DFT results

compound; symmetry; case; functional; remark; result
YGaCO; P63mc; -; WC; -; calculated minimum direct band gap 2.535 eV
NiBa3O4; R-3c, #167; uniaxial strain ε = +1.2% along [11-20]; MACE-MPA-0+D3(BJ) (machine-learned potential); without LO-TO splitting; maximum zone-center phonon frequency (no LO-TO splitting) 470 cm^-1
HfSe3; P21/m; +0.75% shear strain between [100] and [010]; r2SCAN+D3(BJ); -; calculated minimum direct band gap 0.828 eV
NbRu2; Fd-3m; -; MACE-MPA-0 (machine-learned potential); -; "longitudinal sound speed in the polycrystalline material 5.120 km/s; transverse sound velocity vt of the polycrystalline aggregate 2.058 km/s; θD^el 278.0 K"
Bi2TeS3; P1, #1; -; DFT-HSE06; -; calculated band gap 1.1 eV
Pd3Nb2; Immm, #71; uniaxial strain ε = +3% along [010]; HSEsol+SOC; -; calculated band gap 0.0 eV
Co2YMg2; I4/mmm, #139; -; AM05; -; "average DOS within approximately ±0.2 eV of the Fermi level 1.108 states/eV per atom; spin polarization near EF -51.50 %; maximum local spin moment 0.309 μ_B"
GaTa2B; R3m, #160; at the lattice parameters of Ta2GaC; PET-OMAD-S (machine-learned potential); without LO-TO splitting; maximum zone-center phonon frequency (no LO-TO splitting) 737 cm^-1